- trigonal In3NAs2 (P3m1), neutral N_As (site 2 of 2), 24 atoms per supercell: GGA-PBE DOS near EF (about ±0.4 eV) 0.141 states/eV per atom
- trigonal Ga2NAs (P3m1), (11-20) surface, 5.4 Å slab: r2SCAN meta-GGA theoretical smallest valence-to-conduction band gap at the same k-point 1.220 eV
- monoclinic zinc metasilicate (ZnSiO3) (C2/m), (0 0 1) surface, 11.0 Å slab: GGA-PBEsol valence band maximum below the vacuum level 7.65 eV
- VOCl (Pmmn), sheet, 1 layer: rev-vdW-DF2 E_vac − EF 5.36 eV
- β-silicon nitride, neutral Vac_Si, 28 atoms per supercell: GGA-PBEsol theoretical largest energy gap near the Fermi level 3.147 eV, theoretical energy separation between the highest filled and lowest empty states 0.000 eV; vs expt.: undoped Si3N4 (amorphous): band gap = 5.0 eV (298 K)
- As3PNb4O16 (P1): GGA-PBEsol D_calc 4.691 g/cm3, mean nearest-neighbor separation 1.819 Å, cell length a 4.894 Å, b-axis lattice constant 5.421 Å, c lattice constant 11.79 Å, mean nearest-neighbour (NN) distance of arsenic for a coordination number of 3 1.873 Å
- trigonal Al2GaNP2 (P3m1), (11-20) surface, 5.5 Å slab: GGA-PBEsol conduction band minimum below the vacuum level 4.75 eV
- Al3As2Sb (P3m1), Ge substituting for Sb, 1 in 4: GGA-PBE (remark: doubtful: the moment doesn't fit the electron count, so bands are partly filled on this k-mesh) net magnetic moment of the simulation cell (spin only) 0.512 Bohr magnetons, maximum local spin moment 0.039 Bohr magnetons